DFT results

| Formula | Symmetry | Case | Functional | Result |
|---|---|---|---|---|
| chromium nickel boride (Cr2NiB2) | Immm, #71 | (100) face, 10.6 Å thick film | HISS | near-Fermi-level density of states (DOS, window half-width ≈ 0.2 eV) 0.254 states/eV per atom |
| Heusler TiCo2Sn | Fm-3m | (110) surface, 4.2 Å film | DFT-PBEsol | near-Fermi-level density of states (DOS, window half-width ≈ 0.2 eV) 1.046 states/eV per atom; maximum spin magnetic moment on a single atom 0.000 μ_B |
| palladium gallium oxide (PdGaO2) | R-3m, #166 | - | DFT-HSE06 | near-Fermi-level density of states (DOS, window half-width ≈ 0.2 eV) 0.082 states/eV per atom |
| ScAuAgGa intermetallic | - | slab cut parallel to the (110) plane, ca. 9 Å thick | DFT-r2SCAN | near-Fermi-level density of states (DOS, window half-width ≈ 0.2 eV) 0.476 states/eV per atom |
| Ti3Co2Al3 | P-62m | (10-10) surface, 5.8 Å film | DFT-HSE06 | near-Fermi-level density of states (DOS, window half-width ≈ 0.2 eV) 0.691 states/eV per atom |
| MgAg8Sn2 | C2/m | (110) surface, 3.9 Å film | DFT-r2SCAN | near-Fermi-level density of states (DOS, window half-width ≈ 0.2 eV) 0.395 states/eV per atom |
| ScHfZn2 intermetallic | Fm-3m, #225 | (110) face, 6.9 Å thick film | r2SCAN+SOC | near-Fermi-level density of states (DOS, window half-width ≈ 0.2 eV) 0.929 states/eV per atom |
| Ca2YAu3 intermetallic | Cmmm, #65 | (010) face, 15.2 Å thick film | DFT-HSE06 | near-Fermi-level density of states (DOS, window half-width ≈ 0.2 eV) 0.572 states/eV per atom |
| BaAuGa2 intermetallic | Cmcm, #63 | (001) face, 10.8 Å thick film | DFT-r2SCAN | near-Fermi-level density of states (DOS, window half-width ≈ 0.2 eV) 0.532 states/eV per atom |
| Ti5Ta intermetallic | P-62m, #189 | (10-10) face, 4.3 Å thick film | r2SCAN-L | near-Fermi-level density of states (DOS, window half-width ≈ 0.2 eV) 2.304 states/eV per atom |
| Sc5Ru4Pt intermetallic | P4/mmm, #123 | (101) face, 6.2 Å thick film | DFT-r2SCAN | near-Fermi-level density of states (DOS, window half-width ≈ 0.2 eV) 0.692 states/eV per atom |
| Ti2Fe intermetallic | I4/mmm, #139 | (110) face, 12.5 Å thick film | rMS-RPBEl | near-Fermi-level density of states (DOS, window half-width ≈ 0.2 eV) 0.896 states/eV per atom |